Simulation summary

chalcopyrite MgSnAs2 (I-42d) / HSE06 with spin-orbit coupling / m*_DOS,e (n side) 0.15 m₀ / calculated difference between the lowest direct and fundamental band gaps (E_dir − Eg) 0.00 eV
Mg2SnSiN4 (Pmn2_1) / HSE06 with spin-orbit coupling / m*_DOS,e (n side) 0.30 m₀ / calculated difference between the lowest direct and fundamental band gaps (E_dir − Eg) 0.00 eV
BaS3 (barium trisulfide) (Aea2) / HSE06 with spin-orbit coupling / m*_DOS,e (n side) 1.73 m₀ / calculated difference between the lowest direct and fundamental band gaps (E_dir − Eg) 0.00 eV
ZnBe2Te3 (Cc) / HSE06 with spin-orbit coupling / m*_DOS,e (n side) 1.11 m₀ / calculated difference between the lowest direct and fundamental band gaps (E_dir − Eg) 0.55 eV
Ag3Zn2SbO6 (R-3c) / HSE06 with spin-orbit coupling / m*_DOS,e (n side) 0.39 m₀ / calculated difference between the lowest direct and fundamental band gaps (E_dir − Eg) 0.03 eV
Ca2VN3 (C2/c) / HSE06 with spin-orbit coupling / m*_DOS,e (n side) 4.38 m₀ / calculated difference between the lowest direct and fundamental band gaps (E_dir − Eg) 0.08 eV
CaMgS2 (R-3m) / HSE06 with spin-orbit coupling / m*_DOS,e (n side) 1.10 m₀ / calculated difference between the lowest direct and fundamental band gaps (E_dir − Eg) 0.89 eV
Ca4SiN4 (P21/c) / HSE06 with spin-orbit coupling / m*_DOS,e (n side) 0.53 m₀ / calculated difference between the lowest direct and fundamental band gaps (E_dir − Eg) 0.00 eV
Cu2InGaTe4 (I-4) / HSE06 with spin-orbit coupling / m*_DOS,e (n side) 0.23 m₀ / calculated difference between the lowest direct and fundamental band gaps (E_dir − Eg) 0.00 eV
stishovite (SiO2) (P42/mnm) / HSE06 with spin-orbit coupling / m*_DOS,e (n side) 0.46 m₀ / calculated difference between the lowest direct and fundamental band gaps (E_dir − Eg) 0.00 eV
CuInSnSe4 (I-4) / HSE06 with spin-orbit coupling / m*_DOS,e (n side) 0.21 m₀ / calculated difference between the lowest direct and fundamental band gaps (E_dir − Eg) 0.00 eV
inverse spinel magnesium gallate (Imma) / HSE06 with spin-orbit coupling / m*_DOS,e (n side) 0.30 m₀ / calculated difference between the lowest direct and fundamental band gaps (E_dir − Eg) 0.00 eV